First-principles data

| compound | space group | method | result |
|---|---|---|---|
| AuSnPSe3 | P-1, No. 2 | r2SCAN + spin-orbit coupling | valence-band spin splitting 0.00 meV; valence-band spin-splitting coefficient α 0.00 eV Å; conduction-band spin splitting Δc 0.00 meV; conduction-band spin-splitting constant α 0.00 eV Å |
| Hf2ZrNbN4 | P2/m | r²SCAN | nearest-neighbour Hf–N distance 2.21 Å; nearest-neighbour Zr–N distance 2.29 Å; nearest-neighbour Nb–N distance 2.30 Å |
| Cu2TiSb | P4/mmm, No. 123 | r²SCAN | K0 129 GPa |
| ScPdIn5 | P4/mmm, No. 123 | r²SCAN | reflectance dip wavelength 440 nm; R at the reflectance dip 55 % |